Simulation summary

We ran r2SCAN+SOC on tetragonal Pd5CrSe (P4/mmm) and found that its magnetic anisotropy energy density is 1.07 MJ/m³ and its magnetocrystalline energy is 0.74 meV per magnetic atom.